PW6B95-D3(BJ)//ωB97X-D3(BJ) run on gas-phase reaction HfCpCl3 + Si(OH)(CH3)(OSiH3)2 → Hf(OSi(CH3)(OSiH3)2)Cl3 + CpH, second reactant: a molecular model of a silanol beside a methyl; surface modeled: a low-k organosilicate (remark: not checked against measurements) finished: reaction enthalpy at 298 K = 2.6 kJ/mol
ωB97M-V//r²SCAN+rVV10 with a CCSD(T) cluster correction run on hydrogen-covered silicon (001)-2×1 surface containing rebonded SB steps, reaction SiH2(g) + H* → SiH3* (insertion in a surface bond) at a surface Si atom that is rebonded to a step, 4.73 nm² surface cell (remark: not checked against measurements; a structure isn't fully relaxed) finished: reaction energy (from the separated reactants to the product) = -2.73 eV
binary-encounter-Bethe (BEB) theory on Hartree-Fock orbitals with an ωB97M-V threshold run on gaseous Sc(MeCp)2, name: bis(methylcyclopentadienyl)scandium (remark: not checked against measurements; Hartree-Fock's electronic state may differ from DFT's) finished: total electron-impact ionization cross section at 8 eV = 0.550 Å², total electron-impact ionization cross section at 10 eV = 2.07 Å², total electron-impact ionization cross section at 12 eV = 3.90 Å², total electron-impact ionization cross section at 15 eV = 6.74 Å², total electron-impact ionization cross section at 20 eV = 13.0 Å², total electron-impact ionization cross section at 30 eV = 22.3 Å²
r²SCAN on r²SCAN+rVV10 geometries run on amorphous SiO2 of ordinary density, built by bond switching, reaction Si-O + NH3 → Si-NH2 + H-O of one molecule with one Si-O bond, at one 1.62 Å bond picked as typical, with the attacked Si bonded to 4 O, and the leaving O to 2 Si at an angle of 157° to the bond (remark: not checked against measurements; the glass is a bond-switching model) finished: energy of the molecule beside the bond before it reacts (relative to the free gas and the empty glass) = -0.01 eV
LDA on r²SCAN+rVV10 geometries run on short-circuited TiN(111)/Hf0.5Zr0.5O2(001)/TiN(111) capacitor with a polar Pca2_1 film and Ti-terminated electrodes, abrupt-interface monodomain model, ordered alloy 8 cation planes thick, TiN (rock salt) epitaxially strained to the film, P vs. cubic fluorite, added F coverage of 1/2 per outermost cation at the upper interface, P toward the lower interface (remark: not checked against measurements) finished: out-of-plane electric field in the film (negative if it opposes the polarization) = 0.0 MV/cm
a collision-limit estimate on ωB97M-V//PBE0-D3(BJ) with Lindemann falloff run on gas-phase reaction NiCp(NO) → NiCp + NO (remark: not checked against measurements; spin-contaminated) finished: log10 of an upper bound on the rate constant in s⁻¹ (300 °C, in 100 Pa of N2) = -1.3
HSE06 on r²SCAN+rVV10 geometries run on wurtzite Al0.75Sc0.25N alloyed with Ga at 8.33% of the cation sites, (0001) film, -1% biaxial strain, one Al32Sc12Ga4N48 SQS, lowest-barrier unconstrained switching path found, 48 f.u. finished: calculated band gap (at the transition state) = 4.55 eV
DD-r²SCAN run on GaInO4Zn (P2/m), point defect N_O, ordered cation arrangement, O site bonded to 3 In and 1 Zn at 2.12 Å on average, net magnetization 0 μB (q = +5), 1 μB (q = +4) (remark: it has rearranged away from the named sites; an unsure charge correction) finished: mass-weighted displacement ΔQ between the charge states (+5/+4) = 3.66 amu^½ Å, largest displacement of an atom between the charge states (+5/+4) = 0.16 Å
PBEsol on HSE06 geometries run on 4H-SiC (P63mc), Cl on C's site, 4H polytype, charge 0, spin 1/2, on the hexagonal site of C, about Cs symmetry, nucleus: Si with 3 C at 1.83 Å, 1 Cl at 2.51 Å and 3 Si at 2.63 to 2.64 Å, with the most spin (remark: the isotropic part lacks core polarization) finished: isotropic ²⁹Si hyperfine coupling a = -131 MHz, axial ²⁹Si hyperfine coupling b (A∥ = a + 2b) = -39.9 MHz
DFT-r2SCAN run on substitutional nitrogen impurity (N_O) in amorphous In-Ga-Zn-O of composition In:Ga:Zn = 10:1:1, In–O bond distances of 2.07, 2.10 and 2.16 Å at this oxygen site before the defect is introduced (remark: a learned potential made the glass; not checked against measurements, and a related check on crystals missed; the RPA puts such levels lower in energy; one site in one model; in a larger cell the conduction band may take its electrons) finished: transition level below conduction band (+1/-1) = 0.07 eV
r²SCAN molecular dynamics run on initially bare TiN(100), then modified (N replaced by 2 O: 1.4 per nm²), recoil ejection of TiO from the surface, kick along the outward normal to the group TiO as a whole, which has 4 Ti-N and 1 Ti-O bonds to the surface and whose Ti lies 1.65 Å below the highest atom, 0.71 nm² cell at 0 K, one trajectory after a recoil of 7.51 eV finished: rise of the TiO (at 12.66 fs) = 0.590 Å, rise of the TiO (at 23.31 fs) = 1.02 Å, rise of the TiO (at 39 fs) = 1.54 Å, rise of the TiO (at 58.65 fs) = 2.02 Å, rise of the TiO (at 86.72 fs) = 2.54 Å, rise of the TiO (at 123.21 fs) = 3.03 Å
HSE06 on r²SCAN+rVV10 geometries run on non-polar orthorhombic (Pbcn) HfO2 with Al on 12.5% of the cation sites and Nb on 12.5% of the cation sites, stress-free, one quasi-random Hf24Al4Nb4O64 cell (remark: not checked against measurements) finished: energy relative to the polar Pca21 phase = -52.2 meV per formula unit